Computed values

wolframite-type GaTaO4
functional: MACE-MPA-0+D3(BJ) (machine-learned potential)
K0: 193 GPa

CdHg4SeTe4 [P1]
functional: PET-MAD-S 1.6 (machine-learned potential)
K0: 40 GPa

MgLa2Co2 [No. 71]
functional: MACE-MPA-0 (machine-learned potential)
remark: doubtful: it relaxed to a cell whose proportions differ from the given one's by over 8%
K0: 45 GPa

CsZnI3 [No. 12]
functional: PBEsol
K0: 8 GPa

Co4Pt [No. 87]
functional: PET-OMat-S (machine-learned potential)
K0: 149 GPa

Ir6Zn5Ge [No. 65]
functional: PET-MAD-S 1.6 (machine-learned potential)
K0: 208 GPa

ScSbSe3 [No. 160]
functional: LDA
K0: 44 GPa

ordered Mg0.2Zn0.8Sc [No. 123]
functional: PBEsol
K0: 71 GPa

Ba3Cu4Sb4 [No. 12]
functional: PET-MAD-S 1.6 (machine-learned potential)
K0: 50 GPa

WPt8 [No. 139]
functional: PET-OMAD-S (machine-learned potential)
K0: 271 GPa

Rb5CuSb2 [No. 166]
functional: PBEsol
K0: 15 GPa

ordered Hf0.5Ti0.5NiSi [No. 160]
functional: PBEsol
K0: 168 GPa

CrFeSi [No. 216]
functional: PBEsol
K0: 225 GPa

Ta8Pd [No. 139]
functional: PBEsol
K0: 212 GPa

MnAg4Pt4 [No. 8]
functional: PET-OMat-S (machine-learned potential)
K0: 140 GPa

ordered Zr0.5Ti0.5NiGe [No. 115]
functional: r²SCAN
K0: 153 GPa

ordered HfS0.5Se1.5 [No. 11]
functional: MACE-MPA-0+D3(BJ) (machine-learned potential)
K0: 35 GPa

CoAlO4 [No. 65]
functional: PBEsol
K0: 218 GPa

CsBrF [No. 139]
functional: LDA
K0: 28 GPa

TaMoReSe6 [No. 8]
functional: PET-OMAD-S+D3(BJ) (machine-learned potential)
K0: 66 GPa

Nb3VMo2Si2 [Pmm2]
functional: PBEsol
K0: 222 GPa

CsRbNaYCl6 [No. 216]
functional: SevenNet-0 (machine-learned potential)
K0: 18 GPa

La4CoSb2 [Cmmm]
functional: HSE06
K0: 48 GPa

K2NaBP2 [C2/m]
functional: PBEsol
K0: 22 GPa